Calculated properties

CoCp2 adsorbed on Ge(100)-(2×1), with one Cl on each dimer atom, molecular adsorption, coverage 0.78 nm⁻² by r²SCAN+rVV10 (remark: the gap nearly closes, so it's sensitive to the cell and method) -> nonlocal dispersion component of E_ads -0.38 eV